First-principles data

Q: What does r2SCAN+U give for orthorhombic GdFeO3?
A: The shear modulus is 88 GPa and the Young's modulus is 228 GPa.

Q: What does r2SCAN+rVV10 give for Ga5P3Se3 [Cc]?
A: The shear modulus is 39 GPa and the Young's modulus is 96 GPa.